Simulation summary

We ran r2SCAN+rVV10 on the reaction Ru(tmm)(CO)3 → Ru(tmm)(CO)2* + CO* (Ru(tmm)(CO)3 = tricarbonyl(trimethylenemethane)ruthenium) at a full inhibitor layer of benzotriazole (bound by benzotriazole → C6H4N3* + ½ H2; 5.0 per nm²) on bare (100) face of TiN (A = 1.78 nm² per cell) (remark: not checked against measurements; a surface atom is drawn up, over an unknown barrier; from a constrained structure, not a true saddle; its electronic state is in doubt) and found that its apparent activation energy relative to the separated reactants is 5.61 eV, its activation energy from the adsorbed state is 6.01 eV and its shift of the transition-state energy by the inhibitor, inhibited less uninhibited surface, each at its best site is 6.38 eV.
When Al_W-V_W pair in Al5W intermetallic in P6_322 is calculated with RPBE (remark: the same calculation in r2SCAN missed its lab check on diffusion in compounds; its lowest form is Al vacancy plus 2 × Al on W's site), the migration barrier along the c axis relative to the lowest metastable state on the path is 4.10 eV.
When substitutional sulfur in diamond-cubic germanium (q = +1, spin S = 1/2) is calculated with HSE06 (remark: from a small supercell, whose images affect the defect strongly), the shortest S–Ge interatomic distance is 2.52 Å, the radial force constant of the shortest S–Ge pair is 2.0 eV/Å², the distance from S to each of its 2nd to 4th closest Ge neighbours is 2.52 Å and the bond-stretching force constant between sulfur and each of its 2nd to 4th closest germanium atoms is 0.9 eV/Å².
When the reaction SnCl4(g) + Si2H6(g) → Sn(SiH3)Cl3(g) + SiH3Cl(g) is calculated with transition-state theory with Eckart tunneling on r2SCAN-D4//ωB97X-D3(BJ) (remark: not checked against measurements), the log10(k∞/cm³ molecule⁻¹ s⁻¹) at 100 °C is -36.2, the log10(k∞/cm³ molecule⁻¹ s⁻¹) at 200 °C is -31.5, the log10(k∞/cm³ molecule⁻¹ s⁻¹) at 300 °C is -28.4 and the log10(k∞/cm³ molecule⁻¹ s⁻¹) at 400 °C is -26.2.
We ran HSE06 on O-site F in amorphous Ga-Zn mixed oxide ([Ga]:[Zn] = 1:5) (O site originally coordinated by Ga (1.84 Å) and three Zn (1.96, 2.06 and 2.15 Å)) (remark: a learned potential made the glass; not checked against measurements; one site in one model; the ion has left its site, so it's more like an interstitial near a neutral vacancy) and found that its (-1/+1) thermodynamic transition level below the conduction band edge is -0.11 eV.
We ran harmonic transition-state theory on r2SCAN+rVV10//rev-vdW-DF2 on the reaction Ru(EtCp)(dmpd)* → Ru(EtCp)* + dmpd* on Ru(0001) precovered with 0.6 (EtCp) per nm² (1.59 nm² cell, dmpd: 2,4-dimethylpentadienyl) (remark: the same calculation in rev-vdW-DF2 missed its lab check on clean surfaces' barriers; only an estimate, as no saddle converged; may be too fast, as any rise to the separated fragments isn't counted) and found that its log10(kf/s⁻¹) at 200 °C is 6.8, its log10(kf/s⁻¹) at 300 °C is 8.3 and its log10(kf/s⁻¹) at 400 °C is 9.3.
We ran r²SCAN on a freestanding 0.61-nm-thick (110)-oriented thin film of nickel monoaluminide (NiAl) in Pm-3m (number of atomic layers N = 3) and found that its separation of atomic planes 1 and 2 from the top after relaxation is 2.007 Å and its separation of atomic planes 2 and 3 from the top after relaxation is 2.007 Å.
We ran harmonic transition-state theory on optB88-vdW//rev-vdW-DF2 on the reaction SiCl(CH3)2* → Si(CH3)2* + Cl* on Cu(111) (remark: the same calculation in rev-vdW-DF2 missed its lab check on barriers) and found that its log10(kf/s⁻¹) at 200 °C is 10.2, its log10(kf/s⁻¹) at 300 °C is 10.8, its log10(kf/s⁻¹) at 400 °C is 11.2 and its base-10 logarithm of the per-site reverse rate constant in s⁻¹ at 300 °C and unit coverages is 11.8.